{"compound": "GaSF", "system": "Cd substituting for Ga in a sheet, 1 in 12", "method": "DFT-HSE06", "conduction band minimum below the vacuum level [eV]": 8.51}
{"compound": "(11-20)-oriented CuPt-ordered InP0.5As0.5 surface", "system": "4.2 Å thick", "method": "HSE06@PBE", "conduction band minimum below the vacuum level [eV]": 3.32}
{"compound": "Cs3BAs2", "space_group": "C2/c", "system": "(110) surface, 6.7 Å film", "method": "DFT (LDA)", "conduction band minimum below the vacuum level [eV]": 1.65}
{"compound": "HgS", "space_group": "Pmn21", "system": "(100) surface, 9.6 Å film", "method": "HSEsol", "conduction band minimum below the vacuum level [eV]": 4.95}
{"compound": "monoclinic potassium gold cadmium sulfide (KAuCdS2)", "space_group": "P2/c", "system": "(010) facet, 5.3 Å thick", "method": "DFT-r2SCAN", "conduction band minimum below the vacuum level [eV]": 2.56}
{"compound": "(010)-oriented monoclinic K2 O5 S2 surface", "space_group": "P2_1/m", "system": "12.3 Å thick", "method": "r2SCAN+rVV10", "conduction band minimum below the vacuum level [eV]": 2.26}
{"compound": "(010)-oriented monoclinic ordered BeHg0.5Zn0.5Se2 surface", "space_group": "Cm", "system": "7.7 Å thick", "method": "DFT-PBEsol", "conduction band minimum below the vacuum level [eV]": 3.92}
{"compound": "(110)-oriented vacancy-ordered double perovskite Rb2PdBr6 surface", "system": "10.9 Å thick", "method": "r2SCAN+D3(BJ)-ATM", "conduction band minimum below the vacuum level [eV]": 5.90}
{"compound": "cubic lead telluride (PbTe2)", "space_group": "Pa-3", "system": "(001) facet, 15.3 Å thick", "method": "r2SCAN+rVV10", "conduction band minimum below the vacuum level [eV]": 3.76}
{"compound": "manganese tantalum fluoride (MnTa2F12)", "system": "V_{F}× (site 6 of 6) in a sheet, supercell size: 30 atoms", "method": "optB88-vdW", "conduction band minimum below the vacuum level [eV]": 4.46}
{"compound": "monoclinic ordered InTe0.125S0.25Se0.625", "space_group": "Pm", "system": "2D slab, 1 monolayer", "method": "HISS", "remark": "doubtful", "conduction band minimum below the vacuum level [eV]": 3.98}
{"compound": "(11-20)-oriented trigonal intermetallic Sr3Bi2 surface", "space_group": "P-3m1", "system": "11.2 Å thick", "method": "DFT-PBEsol", "conduction band minimum below the vacuum level [eV]": 3.10}
{"compound": "monoclinic tantalum sulfide (Ta2S3)", "space_group": "P2_1/m", "system": "(110) facet, 5.7 Å thick", "method": "DFT-r2SCAN", "conduction band minimum below the vacuum level [eV]": 4.45}
{"compound": "Sc2InGa2N5", "space_group": "C2/m", "system": "(100) surface, 10.4 Å film", "method": "DFT-r2SCAN", "conduction band minimum below the vacuum level [eV]": 4.28}
{"compound": "cubic cesium manganese chloride (Cs2MnCl6)", "space_group": "Fm-3m", "system": "(110) facet, 14.3 Å thick", "method": "WC", "conduction band minimum below the vacuum level [eV]": 5.17}
{"compound": "magnesium cadmium chloride (MgCd2Cl6)", "system": "V_{Cl}× (next to 3 Cd) in a sheet, supercell size: 27 atoms", "method": "DFT-HSE06", "remark": "doubtful", "conduction band minimum below the vacuum level [eV]": 4.54}